DFT (LDA) predicts that tetragonal Ni2AuAl (P4/mmm, tetragonal) (using the Ni2AuGa cell parameters) (remark: doubtful: the average over energy may be far from the value at the Fermi level itself, and can even change the other way) has a density of electronic states g(E) within roughly 0.2 eV on either side of the Fermi level of 0.341 states/eV per atom.

rSCAN gives hexagonal AlB2 (P6/mmm, hexagonal) (-0.5% [0001] uniaxial strain) a density of electronic states g(E) within roughly 0.2 eV on either side of the Fermi level of 0.114 states/eV per atom.

AM05 gives tetragonal Sc3Zn (I4/mmm, tetragonal) a density of electronic states g(E) within roughly 0.2 eV on either side of the Fermi level of 1.653 states/eV per atom and a Fermi-surface average of vF of 1.763 10⁵ m/s.

MGGAC predicts that BaHgAsH (P4/nmm) (-0.5% biaxial strain in the (001) plane) has a density of electronic states g(E) within roughly 0.2 eV on either side of the Fermi level of 0.053 states/eV per atom.

HSEsol gives ScMo5 (C2/m) (+1.5% biaxial strain in the (001) plane) a density of electronic states g(E) within roughly 0.2 eV on either side of the Fermi level of 0.547 states/eV per atom, a strain energy Es of 9.486 meV/atom and an average of the two in-plane principal stresses (tension taken as positive) of 6.134 GPa.

DFT-HSE06 predicts that tetragonal Au4Cu3 (I4/mmm, tetragonal) has a density of electronic states g(E) within roughly 0.2 eV on either side of the Fermi level of 0.236 states/eV per atom.

DFT (LDA) gives tetragonal KAg2CuO2 (I4/mmm, tetragonal) a density of electronic states g(E) within roughly 0.2 eV on either side of the Fermi level of 0.136 states/eV per atom.

HISS gives tetragonal W3Si4 (I4/mmm, tetragonal) a density of electronic states g(E) within roughly 0.2 eV on either side of the Fermi level of 0.147 states/eV per atom.

DFT-HSE06 gives cubic Mo7Ir (Pm-3, cubic) (remark: doubtful) a density of electronic states g(E) within roughly 0.2 eV on either side of the Fermi level of 0.776 states/eV per atom.

DFT-PBEsol gives K2ScRuO6 (Fm-3m) a density of electronic states g(E) within roughly 0.2 eV on either side of the Fermi level of 0.356 states/eV per atom, a Hill shear modulus of 84.70 GPa, a Hill-averaged Young's modulus of 212.2 GPa, a C11 of 295.7 GPa, a C12 of 66.32 GPa and a C44 of 69.03 GPa.

DFT-r2SCAN predicts that rhombohedral VPbO2 (R-3m, rhombohedral) (+2% [11-20] uniaxial strain) (remark: doubtful: the cells may be in different spin or electronic states, so their differences needn't come from the stated change) has a density of electronic states g(E) within roughly 0.2 eV on either side of the Fermi level of 0.467 states/eV per atom, a Fermi-surface average of vF of 3.706 10⁵ m/s, an electron spin polarization in an energy window around EF of 84.09 %, a strain energy Es of -3.697 meV/atom and a σ_uniaxial (tensile > 0) of 0.775 GPa.

HSEsol gives BaPdZnIn (R3m) a density of electronic states g(E) within roughly 0.2 eV on either side of the Fermi level of 0.470 states/eV per atom and a Fermi-surface average of vF of 5.479 10⁵ m/s.